First-principles data

When K2Mn2C12O12·2H2O (P21/c) is calculated with r2SCAN+rVV10 shifted to the HSE06 gap, the threshold energy for direct absorption of 1 per micrometer is 3.29 eV, the calculated absorption onset energy minus bandgap is 0.01 eV, the threshold energy for direct absorption of 10 per micrometer is 3.32 eV, the direct-transition absorption coefficient α(589 nm) is 0.00 per μm and the ideal solar cell efficiency for a 0.5 μm thick absorber with direct absorption only is 1.0 %.